Simulation summary

1. low-cristobalite SiO2 (101) facet terminated by single silanols at 4.9/nm², surface O atom (bonded to Si, and to Mo of the adsorbate; 0.5 Å below the adsorbate-free surface's top heavy atom) beside the adsorbed product of the step O-Mo(NtBu)2(NMe2)* + NH3 → O-Mo(NtBu)2(NH2)* + HNMe2 (earlier: Mo(NtBu)2(NMe2)2 binds at O-H and loses NMe2 as HNMe2), surface coverage 0.61 nm⁻²: r2SCAN+rVV10 (remark: the product may have lower forms) O–Si bond length 1.60 angstrom, interatomic distance of the O-Mo bond (substrate to adsorbate) 1.92 angstrom